When NTi2Zn (C2/m) is calculated with r²SCAN, the magnetic moment per atom is 0.00 μB per atom.

When Ni3P12Si (R-3) is calculated with r²SCAN, the magnetic moment per atom is 0.00 μB per atom.

We ran r²SCAN on In2O5Si (P-1) and found that its shear modulus G is 66 GPa and its E-modulus is 170 GPa.

We ran r²SCAN on AlCuLiMg (Cm) and found that its compression modulus is 63 GPa.